At the ωB97M-V/SMD//B3LYP-D4 level, the intermediate in the aqueous cleavage of the W-O bond of WO2(OH)-OWO2OH (a cluster model of WO3) by Cl⁻ (3 further explicit waters, etchant at 1 mol/L, a path on which the metal first binds the new group; at this point: with the bond whole and a new group other than water on the metal) shows a bond order (Wiberg) of the W–O linkage to the departing fragment of 0.78, a net atomic charge of the tungsten centre from intrinsic atomic orbitals of 2.01 e, a net atomic charge of the leaving O from IAO population analysis of -0.84 e and a W–Cl Wiberg index for the newly created bond of 0.28. According to r²SCAN+rVV10, a Cl atom (bonded to Al; accepting an H bond from N; one of 3 alike) of intact adsorbed AlCl3 on β-Si3N4 (10-10) with surface densities of 4.5 nm⁻² for NH2 and 4.5 nm⁻² for NH (coverage = 0.76/nm2) has a chlorine–aluminum bond length of 2.26 angstrom, a d(H···A) of the H-bond accepted from N of 2.41 angstrom and a perpendicular height above the outermost heavy atom of the adsorbate-free substrate of 0.8 angstrom.